Crystal  Symmetry  Case  Method  Remark  Result
amorphous SiO2 surface carrying 4.1 × 10¹⁴ OH/cm²  -  band of the symmetric C-H stretch of CH2 bonded to C and N (2 modes per cell) at the reacting site before the step O-H* + (O)2Hf(NEtMe)2* → (O)3Hf(NEtMe)* + HNEtMe (earlier: Hf(NEtMe)4 binds at O-H and loses NEtMe as HNEtMe, then the grafted group loses NEtMe as HNEtMe to another O-H), 1.5 nm² per periodic cell  r2SCAN+rVV10  not checked against measurements; one small patch, and a learned potential made the glass  infrared intensity per cell for polarization perpendicular to the surface 50 km/mol
tetragonal PbTiO3  P4mm  Pt on Pb's site  HSE  a further charge may be stable  lower limit of the stable charge states 0.00 e